First-principles data

1. tantalum disulfide (R3̄m), vanadium replacing Ta, 1-in-8 replacement: PET-OMat-S (machine-learned potential) (remark: doubtful: it includes the strain energy of another functional's geometry) substitution energy 0.42 eV